First-principles data

| formula | symmetry | functional | electron effective mass m* [m_0] |
|---|---|---|---|
| Lu3AlO6 | R-3 | DFT-PBEsol | 0.39 |